DFT results

TiTaC2 (#166), neutral titanium-on-tantalum antisite (Ti_Ta), 28-atom cell | DFT (PBEsol) | average outward displacement of the defect's nearest neighbors -0.017 Å | maximum host-atom displacement Δr_max 0.017 Å
ordered In0.5Ga0.5As (#156), neutral missing indium atom (V_In) (site 1 of 3), 48-atom cell | r2SCAN meta-GGA | average outward displacement of the defect's nearest neighbors -0.254 Å | maximum host-atom displacement Δr_max 0.352 Å
ordered Hf0.5Ti0.5C (#166), neutral missing hafnium atom (V_Hf), 28-atom cell | r2SCAN meta-GGA | average outward displacement of the defect's nearest neighbors 0.082 Å | maximum host-atom displacement Δr_max 0.083 Å
MgPbSeTe (#160), neutral selenium-on-lead antisite (Se_Pb), 28-atom cell | DFT (PBE) | average outward displacement of the defect's nearest neighbors 0.078 Å | maximum host-atom displacement Δr_max 0.232 Å
CoCu2Al3 (P4/mmm), neutral Al vacancy (next to 6 Al and 8 Cu), 24-atom cell | DFT (PBEsol) | average outward displacement of the defect's nearest neighbors -0.080 Å | maximum host-atom displacement Δr_max 0.142 Å
HgP4 (#14), neutral missing phosphorus atom (V_P) (next to 2 P), 40-atom cell | r2SCAN meta-GGA | average outward displacement of the defect's nearest neighbors -0.203 Å | maximum host-atom displacement Δr_max 0.753 Å
TiNbSi4 (#38), neutral titanium-on-silicon antisite (Ti_Si) (site 3 of 4), 30-atom cell | DFT (PBE) | average outward displacement of the defect's nearest neighbors 0.051 Å | maximum host-atom displacement Δr_max 0.134 Å
ordered Ga0.2Al0.8P (#8), neutral phosphorus-on-aluminum antisite (P_Al) (site 2 of 4), 30-atom cell | DFT (PBE) | average outward displacement of the defect's nearest neighbors 0.037 Å | maximum host-atom displacement Δr_max 0.062 Å
MnCr2O4 (#109), neutral manganese-on-chromium antisite (Mn_Cr), 28-atom cell | DFT (PBEsol) | average outward displacement of the defect's nearest neighbors 0.032 Å | maximum host-atom displacement Δr_max 0.166 Å
CuInGeSe4 (I-4), neutral In vacancy, 35-atom cell | r2SCAN meta-GGA | average outward displacement of the defect's nearest neighbors -0.178 Å | maximum host-atom displacement Δr_max 0.187 Å
Cs3HF2 (#71), neutral missing cesium atom (V_Cs) (site 2 of 2), 30-atom cell | DFT (PBEsol) | average outward displacement of the defect's nearest neighbors 0.278 Å | maximum host-atom displacement Δr_max 0.342 Å
TiMo3N4 (#194), neutral missing titanium atom (V_Ti), 32-atom cell | DFT (PBEsol) | average outward displacement of the defect's nearest neighbors 0.037 Å | maximum host-atom displacement Δr_max 0.088 Å
ordered In0.75Al0.25N (#156), neutral indium-on-aluminum antisite (In_Al), 32-atom cell | DFT (PBEsol) | average outward displacement of the defect's nearest neighbors 0.174 Å | maximum host-atom displacement Δr_max 0.193 Å
HfGeO4 (#65), neutral missing oxygen atom (V_O) (next to 1 Ge and 2 Hf), 24-atom cell | DFT (PBEsol) | average outward displacement of the defect's nearest neighbors -0.126 Å | maximum host-atom displacement Δr_max 0.527 Å
graphite (C) (#194), neutral vacancy (V_C) (site 2 of 2), 36-atom cell | rev-vdW-DF2 | average outward displacement of the defect's nearest neighbors 0.041 Å | maximum host-atom displacement Δr_max 0.041 Å
In4AlGaP4As2 (#3), neutral arsenic-on-phosphorus antisite (As_P), 24-atom cell | DFT (PBEsol) | average outward displacement of the defect's nearest neighbors 0.059 Å | maximum host-atom displacement Δr_max 0.061 Å
Ta3NbN4 (Cmm2), neutral Ta vacancy (site 1 of 2), 32-atom cell | DFT (PBE) | average outward displacement of the defect's nearest neighbors 0.110 Å | maximum host-atom displacement Δr_max 0.143 Å
ordered Mg0.125Cd0.375Zn0.5O (#156), neutral magnesium-on-zinc antisite (Mg_Zn) (site 2 of 2), 32-atom cell | DFT (PBEsol) | average outward displacement of the defect's nearest neighbors -0.005 Å | maximum host-atom displacement Δr_max 0.014 Å
ordered Ge0.5Si2.5N4 (#82), neutral missing silicon atom (V_Si) (site 1 of 2), 28-atom cell | DFT (PBE) | average outward displacement of the defect's nearest neighbors 0.196 Å | maximum host-atom displacement Δr_max 0.233 Å
YNbO4 (#4), neutral niobium-on-yttrium antisite (Nb_Y), 24-atom cell | DFT (PBE) | average outward displacement of the defect's nearest neighbors -0.178 Å | maximum host-atom displacement Δr_max 0.277 Å
zircon (ZrSiO4), neutral missing zirconium atom (V_Zr), 36-atom cell | DFT (PBEsol) | average outward displacement of the defect's nearest neighbors 0.141 Å | maximum host-atom displacement Δr_max 0.183 Å
ZrNb2 (#227), neutral zirconium-on-niobium antisite (Zr_Nb), 24-atom cell | DFT (PBEsol) | average outward displacement of the defect's nearest neighbors 0.060 Å | maximum host-atom displacement Δr_max 0.069 Å
Ce2LaO3 (#164), neutral missing oxygen atom (V_O) (next to 6 Ce), 24-atom cell | DFT (PBEsol) | average outward displacement of the defect's nearest neighbors 0.028 Å | maximum host-atom displacement Δr_max 0.028 Å
NaHS (#11), neutral missing hydrogen atom (V_H), 36-atom cell | r2SCAN meta-GGA | average outward displacement of the defect's nearest neighbors -0.038 Å | maximum host-atom displacement Δr_max 0.087 Å
hexagonal CdTe, neutral missing tellurium atom (V_Te), 36-atom cell | DFT (PBEsol) | average outward displacement of the defect's nearest neighbors -0.359 Å | maximum host-atom displacement Δr_max 1.308 Å
ZnTlGaO4 (#160), neutral thallium-on-gallium antisite (Tl_Ga), 28-atom cell | DFT (PBEsol) | average outward displacement of the defect's nearest neighbors 0.190 Å | maximum host-atom displacement Δr_max 0.207 Å
Sn3Ge5 (P3m1), neutral Sn-on-Ge antisite (site 4 of 5), 32-atom cell | DFT (PBE) | average outward displacement of the defect's nearest neighbors 0.105 Å | maximum host-atom displacement Δr_max 0.121 Å
Y3Sc2InN6 (#10), neutral missing yttrium atom (V_Y) (site 1 of 2), 24-atom cell | DFT (PBEsol) | average outward displacement of the defect's nearest neighbors 0.114 Å | maximum host-atom displacement Δr_max 0.137 Å
Ga3Se2S (#8), neutral missing selenium atom (V_Se) (site 3 of 4), 36-atom cell | PBE+D3(BJ) | average outward displacement of the defect's nearest neighbors -0.292 Å | maximum host-atom displacement Δr_max 0.365 Å
ordered Zr0.5Ti0.5SSe (#164), neutral sulfur-on-selenium antisite (S_Se), 24-atom cell | PBE+D3(BJ) | average outward displacement of the defect's nearest neighbors -0.039 Å | maximum host-atom displacement Δr_max 0.040 Å
Y2Sc3N5 (#12), neutral missing nitrogen atom (V_N) (next to 2 Sc and 4 Y), 30-atom cell | DFT-LDA | average outward displacement of the defect's nearest neighbors 0.070 Å | maximum host-atom displacement Δr_max 0.119 Å
Ge5Si7 (Cm), neutral Ge vacancy (site 5 of 5), 36-atom cell | DFT (PBEsol) | average outward displacement of the defect's nearest neighbors -0.607 Å | maximum host-atom displacement Δr_max 2.043 Å